Calculated properties

At the ωB97M-V//r2SCAN+rVV10 level, the reaction O-Fe(C5H5)* + H2S → O-Fe(SH)* + CpH (co-reactant's ligand exchange; following O-H* + FeCp2 → O-Fe(C5H5)* + CpH; the grafted Fe is bonded to one O and one OH of the surface) on α-cristobalite SiO2(101) with 4.9 single Si-OH groups per nm² (surface supercell of 1.63 nm²) (remark: not checked against measurements) shows a reactant adsorption energy (negative if bound) of -0.52 eV, an E(separated products) − E(separated reactants) of 0.12 eV, an overall reaction energy at the best site found, separated reactants to separated products of 0.00 eV, a ΔE_rxn from the separated reactants to the adsorbed products, prior to desorption of -0.53 eV and a desorption energy of the gaseous product of 0.65 eV. According to rev-vdW-DF2//r2SCAN+rVV10, the etch step (*Si)2(*SiH)SiBr + HBr(g) → (*Si)(*SiH)SiBr2 + *SiH (HBr breaking the Si-Si back bond) on Si(100)-(2×1), with one H on each dimer atom (1.18 nm² cell) (remark: not checked against measurements) has an E_ads of the reactant (negative if bound) of -0.20 eV and a reaction energy from separated reactants to product of -0.08 eV.